Simulation summary

With r²SCAN+rVV10 shifted to the HSE06 gap, we obtain for BiHgTeI (P3m1) a refractive index in the long-wavelength limit of 3.16, a clamped-ion dielectric permittivity ε(∞) of 9.98, a refractive index n (λ = 589 nm) of 4.18, a zero-frequency electronic birefringence Δn(0) of 0.100, a birefringence at a wavelength of 589 nm of 0.110 and a threshold energy for direct absorption of 1 per micrometer of 1.78 eV.
Calculations on CeAmZr2O7 (Imma) with r²SCAN+U shifted to the HSE06 gap yield a refractive index in the long-wavelength limit of 2.05, a clamped-ion dielectric permittivity ε(∞) of 4.21, a refractive index n (λ = 589 nm) of 2.14, a zero-frequency electronic birefringence Δn(0) of 0.016, a birefringence at a wavelength of 589 nm of 0.006 and a threshold energy for direct absorption of 1 per micrometer of 2.49 eV.
With r²SCAN shifted to the HSE06 gap, we obtain for Li5AlSi2O8 (C2, no. 5) a refractive index in the long-wavelength limit of 1.57, a clamped-ion dielectric permittivity ε(∞) of 2.46, a refractive index n (λ = 589 nm) of 1.58, a zero-frequency electronic birefringence Δn(0) of 0.011, a birefringence at a wavelength of 589 nm of 0.012 and an Abbe's number of 73.
Calculations on KNaIn2Br4 (P2/m, no. 10) with r²SCAN+rVV10 shifted to the HSE06 gap yield a refractive index in the long-wavelength limit of 2.00, a clamped-ion dielectric permittivity ε(∞) of 4.00, a refractive index n (λ = 589 nm) of 2.10, a zero-frequency electronic birefringence Δn(0) of 0.038, a birefringence at a wavelength of 589 nm of 0.043 and an Abbe's number of 14.
With r²SCAN+U shifted to the HSE06 gap, we obtain for LiCoP2O7 (P1, no. 1) a refractive index in the long-wavelength limit of 1.85, a clamped-ion dielectric permittivity ε(∞) of 3.41, a refractive index n (λ = 589 nm) of 1.94, a zero-frequency electronic birefringence Δn(0) of 0.085, a birefringence at a wavelength of 589 nm of 0.124 and an Abbe's number of 9.1.
Calculations on TlHgO(PO4) (C2/c, no. 15) with r²SCAN shifted to the HSE06 gap yield a refractive index in the long-wavelength limit of 1.96, a clamped-ion dielectric permittivity ε(∞) of 3.83, a refractive index n (λ = 589 nm) of 2.02, a zero-frequency electronic birefringence Δn(0) of 0.186, a birefringence at a wavelength of 589 nm of 0.197 and a threshold energy for direct absorption of 1 per micrometer of 3.10 eV.
Calculations on C8H17N3O5 (P2_1, no. 4) with r²SCAN+rVV10 shifted to the HSE06 gap yield a refractive index in the long-wavelength limit of 1.57, a clamped-ion dielectric permittivity ε(∞) of 2.48, a refractive index n (λ = 589 nm) of 1.59, a zero-frequency electronic birefringence Δn(0) of 0.062, a birefringence at a wavelength of 589 nm of 0.065 and an Abbe's number of 59.
Calculations on ScAsS3 (Pnma, no. 62) with r²SCAN+rVV10 shifted to the HSE06 gap yield a refractive index in the long-wavelength limit of 2.80, a clamped-ion dielectric permittivity ε(∞) of 7.85, a refractive index n (λ = 589 nm) of 3.14, a zero-frequency electronic birefringence Δn(0) of 0.191, a birefringence at a wavelength of 589 nm of 0.099 and a threshold energy for direct absorption of 1 per micrometer of 1.70 eV.
Calculations on Ca2Br3Cl (C2/m, no. 12) with r²SCAN+rVV10 shifted to the HSE06 gap yield a refractive index in the long-wavelength limit of 1.74, a clamped-ion dielectric permittivity ε(∞) of 3.04, a refractive index n (λ = 589 nm) of 1.77, a zero-frequency electronic birefringence Δn(0) of 0.030, a birefringence at a wavelength of 589 nm of 0.031 and an Abbe's number of 38.
With r²SCAN shifted to the HSE06 gap + SOC, we obtain for CuAlAt4 (I-4, no. 82) a refractive index in the long-wavelength limit of 2.36, a clamped-ion dielectric permittivity ε(∞) of 5.56, a refractive index n (λ = 589 nm) of 2.66, a zero-frequency electronic birefringence Δn(0) of 0.032, a birefringence at a wavelength of 589 nm of 0.066 and a threshold energy for direct absorption of 1 per micrometer of 2.02 eV.
With r²SCAN+rVV10 shifted to the HSE06 gap, we obtain for CoS6F2 (P-1) a refractive index in the long-wavelength limit of 2.28, a clamped-ion dielectric permittivity ε(∞) of 5.20, a refractive index n (λ = 589 nm) of 2.38, a zero-frequency electronic birefringence Δn(0) of 0.473, a birefringence at a wavelength of 589 nm of 0.550 and a threshold energy for direct absorption of 1 per micrometer of 3.21 eV.
With r²SCAN shifted to the HSE06 gap, we obtain for Rb2TcF6 (P-3m1) a refractive index in the long-wavelength limit of 1.54, a clamped-ion dielectric permittivity ε(∞) of 2.38, a refractive index n (λ = 589 nm) of 1.56, a zero-frequency electronic birefringence Δn(0) of 0.023, a birefringence at a wavelength of 589 nm of 0.024 and an Abbe's number of 63.
With r²SCAN shifted to the HSE06 gap, we obtain for Eu2SiS4 (P2_1, no. 4) a refractive index in the long-wavelength limit of 2.26, a clamped-ion dielectric permittivity ε(∞) of 5.11, a refractive index n (λ = 589 nm) of 2.54, a zero-frequency electronic birefringence Δn(0) of 0.117, a birefringence at a wavelength of 589 nm of 0.296 and a threshold energy for direct absorption of 1 per micrometer of 2.12 eV.
Calculations on CaO (Cmcm, no. 63) with r²SCAN shifted to the HSE06 gap yield a refractive index in the long-wavelength limit of 1.80, a clamped-ion dielectric permittivity ε(∞) of 3.24, a refractive index n (λ = 589 nm) of 1.83, a zero-frequency electronic birefringence Δn(0) of 0.013, a birefringence at a wavelength of 589 nm of 0.014 and an Abbe's number of 37. In the lab, CaO (cubic, Fm-3m) shows a refractive index of 1.83 (at 589 nm, light microscopy). In the lab, CaO (rock-salt, Fm-3m) shows an electronic permittivity of 3.3.
Calculations on TlCd3Cl7 (C2/m, no. 12) with r²SCAN+rVV10 shifted to the HSE06 gap yield a refractive index in the long-wavelength limit of 1.96, a clamped-ion dielectric permittivity ε(∞) of 3.84, a refractive index n (λ = 589 nm) of 2.01, a zero-frequency electronic birefringence Δn(0) of 0.049, a birefringence at a wavelength of 589 nm of 0.055 and an Abbe's number of 28.
Calculations on Cs4Mo5O15(P2O7) (C2221) with r²SCAN shifted to the HSE06 gap yield a refractive index in the long-wavelength limit of 1.81, a clamped-ion dielectric permittivity ε(∞) of 3.27, a refractive index n (λ = 589 nm) of 1.85, a zero-frequency electronic birefringence Δn(0) of 0.062, a birefringence at a wavelength of 589 nm of 0.063 and an Abbe's number of 28.